## stannite Cu<sub>2</sub>ZnSiS<sub>4</sub> (No. 121), -1.6% (110) biaxial strain
r2SCAN results
E<sub>onset</sub> (α = 10 μm⁻¹): 3.065 eV
R at 589 nm: 23.76 %
index of refraction at 589 nm: 2.901
Im(ñ) at 589 nm: 0.062
index of refraction at 193 nm: 2.355
Im(ñ) at 193 nm: 1.540

## AgCuBi2O2S2 (P-4m2)
GW (G₀W₀@r2SCAN) results
E<sub>onset</sub> (α = 10 μm⁻¹): 2.224 eV
R at 589 nm: 33.42 %
index of refraction at 589 nm: 3.725
Im(ñ) at 589 nm: 0.231
index of refraction at 193 nm: 2.298
Im(ñ) at 193 nm: 2.084

## Bi2InO4F (C2/m)
r2SCAN results
E<sub>onset</sub> (α = 10 μm⁻¹): 3.797 eV
R at 589 nm: 17.66 %
index of refraction at 589 nm: 2.450
Im(ñ) at 589 nm: 0.000
index of refraction at 193 nm: 2.462
Im(ñ) at 193 nm: 1.411

## Lu<sub>2</sub>O<sub>3</sub> (No. 63), -3% (010) biaxial strain
PBEsol results
remark: doubtful
E<sub>onset</sub> (α = 10 μm⁻¹): 3.752 eV

## HfZrTiPtS<sub>8</sub> (No. 10)
r2SCAN+rVV10 results
E<sub>onset</sub> (α = 10 μm⁻¹): 1.506 eV
R at 589 nm: 42.36 %
index of refraction at 589 nm: 3.916
Im(ñ) at 589 nm: 1.735
index of refraction at 193 nm: 1.885
Im(ñ) at 193 nm: 1.703

## SbAlO3 (Cm), on the lattice of SbGaO3
DSH results
E<sub>onset</sub> (α = 10 μm⁻¹): 5.333 eV
R at 589 nm: 10.85 %
index of refraction at 589 nm: 1.982
Im(ñ) at 589 nm: 0.000
index of refraction at 193 nm: 2.414
Im(ñ) at 193 nm: 0.775

## SnGeO<sub>4</sub> (No. 82)
PBEsol results
E<sub>onset</sub> (α = 10 μm⁻¹): 3.516 eV
R at 589 nm: 9.245 %
index of refraction at 589 nm: 1.874
Im(ñ) at 589 nm: 0.000
index of refraction at 193 nm: 1.744
Im(ñ) at 193 nm: 0.271

## MgBi<sub>4</sub>O<sub>8</sub> (No. 2)
r2SCANh results
E<sub>onset</sub> (α = 10 μm⁻¹): 2.351 eV
R at 589 nm: 23.35 %
index of refraction at 589 nm: 2.863
Im(ñ) at 589 nm: 0.134
index of refraction at 193 nm: 2.480
Im(ñ) at 193 nm: 1.425